DFT results

bare (100)-oriented copper surface, surface Cu atom (bonded to H and 8 Cu; level with the adsorbate-free surface's top heavy atom; one of 3 alike) beside reacted HCl (split into Cl (on Cu) and H (on Cu)), surface coverage 0.99 nm⁻² by RPBE ΔSCF on r²SCAN+rVV10 geometries (remark: other products may be lower) -> Cu 2p3/2 binding energy (referenced to the Fermi level, calibrated to one measured line) 932.61 eV, Cu 2p3/2 binding energy shift relative to the substrate peak -0.20 eV